Computed values

Compound & Space group & Functional & Remark & Result \\
\hline
WGa$_{3}$ & No. 139 & PBEsol & doubtful: the cell is unstable against strain in DFT & elastic constant C11 151.7 GPa; elastic constant C12 207.0 GPa; elastic constant C13 109.0 GPa; elastic constant C33 251.0 GPa; elastic constant C44 58.43 GPa \\
HfSi$_{3}$C$_{4}$ & No. 156 & MACE-MPA-0 (machine-learned potential) & - & elastic constant C11 318.2 GPa; elastic constant C12 121.6 GPa; elastic constant C13 111.9 GPa; elastic constant C33 329.0 GPa; elastic constant C44 -28.16 GPa \\
CuAlO$_{2}$ & No. 160 & LDA & doubtful: the cell is unstable against strain in DFT & elastic constant C11 47.11 GPa; elastic constant C12 237.4 GPa; elastic constant C13 110.2 GPa; elastic constant C33 172.8 GPa; elastic constant C44 -148.5 GPa \\
Pd$_{2}$AuAgZn$_{2}$ & No. 187 & SevenNet-l3i5 (machine-learned potential) & - & elastic constant C11 139.3 GPa; elastic constant C12 168.9 GPa; elastic constant C13 78.11 GPa; elastic constant C33 173.0 GPa; elastic constant C44 13.12 GPa \\
Au6CSi2 & P-62m & PET-OMat-S (machine-learned potential) & - & elastic constant C11 32.76 GPa; elastic constant C12 81.17 GPa; elastic constant C13 51.79 GPa; elastic constant C33 197.5 GPa; elastic constant C44 -6.60 GPa \\
RuCoSi4 & P4/mmm & SevenNet-0 (machine-learned potential) & - & elastic constant C11 136.9 GPa; elastic constant C12 166.0 GPa; elastic constant C13 162.6 GPa; elastic constant C33 256.8 GPa; elastic constant C44 37.06 GPa \\
MnRhNiPb & No. 216 & PET-OMat-S (machine-learned potential) & - & elastic constant C11 102.2 GPa; elastic constant C12 142.0 GPa; elastic constant C44 49.19 GPa \\
Ti & Fm-3m & PET-OMAD-S (machine-learned potential) & - & elastic constant C11 87.37 GPa; elastic constant C12 103.5 GPa; elastic constant C44 50.33 GPa \\